Calculated properties

Formula	Symmetry	System	Theory	Remark	Result	experiment
triclinic TiHf2NbO8	P1	neutral vacancy on the O sublattice (site 4 of 4), 36-atom cell	DFT (r2SCAN)	-	D(E) averaged from about 0.4 eV below to about 0.4 eV above EF 0.255 states/eV per atom; spin polarization near the Fermi level 77.60 %; net spin magnetic moment per cell 2.983 μ_B; highest spin magnetic moment among all atomic sites 0.524 μ_B	-
Na2CrO4	I-42m	(100) surface, 5.5 Å film	HSE12s	doubtful: it includes the strain energy of another functional's geometry	surface energy per unit area 0.2 J m-2	-
Li5Tl2	R-3m	Ag substituting for Tl, 1 in 8	DFT (LDA)	-	D(E) averaged from about 0.4 eV below to about 0.4 eV above EF 0.351 states/eV per atom	-
rhombohedral La8AsSe4S3	R-3m	neutral vacancy on the La sublattice (next to 1 As, 2 S and 3 Se), 32-atom cell, from the pure elements	PET-MAD-S 1.6 (machine-learned potential)	-	E_f 2.5 eV	-
orthorhombic Cd3Se2Te	Imm2	(010)-oriented surface, 19.8 Å film	DFT (LDA)	-	calculated minimum direct band gap 0.668 eV	-
hexagonal MgZr3C2	P6_3/mmc	B dopant on a C site, 1 in 12	r²SCAN+D3(BJ)	-	ΔE_sub 1.2 eV	-
rhombohedral KIrS2	R3m	Sb dopant on a S site (site 1 of 2), 1 in 14	SG4	-	ΔE_sub 2.2 eV	-
TiV2Ir	P42/mmc	neutral Ti vacancy, 32-atom cell, from the pure elements	PET-OMAD-S (machine-learned potential)	-	E_f 2.3 eV	-
MgPd2Cu	Fm-3m	(110) surface, 10.7 Å film	vdW-DF3-opt2	doubtful	D(E) averaged from about 0.2 eV below to about 0.2 eV above EF 0.272 states/eV per atom	-
AgGaTe2	R3m	neutral Te vacancy (next to 1 Ag and 3 Ga), 28-atom cell	DFT (r2SCAN)	-	average outward relaxation of the first-neighbor shell around the defect -0.290 Å; max. displacement of host atoms 0.532 Å	-
Ti4Pd4Zn	I4/mmm	-	DFT (r2SCAN)	-	unit-cell parameter a 8.464 Å; c-axis length 3.836 Å; ρ 8.249 g/cm3; average nearest-neighbor distance 2.750 Å; shortest interatomic distance 2.748 Å	-
MgO	P63mc	(10-10) surface, 11.3 Å film	hybrid DFT (HSE06)	-	average nearest-neighbor distance 1.917 Å; slab thickness between the outermost nuclei 10.18 Å; shortest interatomic distance 1.830 Å	-
ScPt6Al	P4/mmm	neutral Al-on-Sc antisite, 32-atom cell	hybrid DFT (HSE06)	-	D(E) averaged from about 0.4 eV below to about 0.4 eV above EF 0.465 states/eV per atom	-
stannite-type CZGeSe	-	Li dopant on a Ge site, 1 in 4	hybrid DFT (HSE06)	-	calculated widest gap in the density of states around EF 0.749 eV	undoped Cu2ZnGeSe4 (phase not stated): band gap = 1.6 eV (direct)
orthorhombic ordered In0.4Al0.6As0.6Sb0.4	Imm2	Te dopant on a Sb site (next to 4 Al), 1 in 10	DFT (r2SCAN)	-	calculated widest gap in the density of states around EF 0.685 eV; calculated gap between the highest occupied and lowest unoccupied levels 0.000 eV	-
Ba2Ru3O10	P-1	neutral H interstitial, 30-atom cell, from the pure elements	DFT (PBEsol)	-	E_f -1.9 eV	-
zinc-blende CdTe	F-43m	Si substituting for Te, 12.5% Si	DFT (r2SCAN)	-	unit-cell parameter a 6.488 Å; average bond length at the dopant site (4 nearest neighbors) 2.608 Å; ΔV/V (per-atom volumes) -3.201 %	-
tetragonal Ta4FePt	P4/mcc	(101)-oriented surface, 5.9 Å film	hybrid DFT (HSE06)	-	calculated energy gap 0.0 eV	-
cubic MgHfFe4	F-43m	Ti dopant on a Hf site, 1 in 4	PBEsol+DMFT	-	highest long-lived on-site d-electron moment in the paramagnetic (PM) phase 1.233 μ_B; largest instantaneous d-shell magnetic moment 2.112 μ_B	-
Mn3WO6	R-3	Ta substituting for W (site 1 of 2), 1 in 4	DFT (r2SCAN)	not the ground state	unit-cell parameter a 8.872 Å; c-axis length 10.34 Å; average bond length at the dopant site (6 nearest neighbors) 1.995 Å; ΔV/V (per-atom volumes) -0.885 %	-
tetragonal Fe5Co2Pt2Ni	P4mm	(110)-oriented surface, 3.8 Å film	r²SCAN+rVV10	-	net magnetization 2.1 μB/atom	-
hexagonal SrCuBi	P-6m2	(11-20)-oriented surface, 18.2 Å film	DFT (r2SCAN)	-	surface energy per unit area 0.7 J m-2	-
La3Fe2Cu2Si4	Immm	neutral Cu-on-La antisite (15-fold site), 33-atom cell, from the pure elements	DFT (r2SCAN)	-	E_f 3.8 eV	-
La2AgSi	-	thin (010)-oriented layer, about 9 Å thick (on the ordered crystal's own axes), with Cu for the outermost Ag	DFT (PBEsol)	-	work function Φ 2.9 eV	-